DFT results

DFT-PBEsol run on orthorhombic Li₆SnZr in Amm2 finished: volume = 19.1 Å³/atom
SCAN run on rhombohedral AlGaN₂ in R3m, +2% biaxial strain in (0001), no Poisson relaxation finished: computed smallest direct gap = 2.912 eV
r²SCAN+D3(BJ) run on rhombohedral ZrTe₂ (zirconium(IV) telluride) in R3̄m (remark: without LO-TO splitting) finished: top optical phonon = 224 cm-1
AM05 run on Zr2S in P63/mmc finished: volume = 19.8 Å³/atom
MACE-MPA-0 (machine-learned potential) run on Sn2SiC in Cm finished: volume = 21.5 Å³/atom
DFT-r2SCAN run on SnSi5 in I-4m2, +3% uniaxial strain along [001] finished: lattice constant a = 3.938 Å, lattice constant c = 17.46 Å, density = 3.178 g/cm³, mean distance to the nearest neighbour = 2.419 Å, shortest distance from Sn to its first shell of neighbours = 2.566 Å, longest distance from Sn to its first shell of neighbours = 2.566 Å
DFT-PBEsol run on rhombohedral CaO₂Zn in R3̄m finished: lowest optical phonon at the zone centre (negative if imaginary) = 133.6 cm⁻¹
DFT (LDA) run on hexagonal CoPd₅ in P6̄2m finished: net moment = 0.64 μB/atom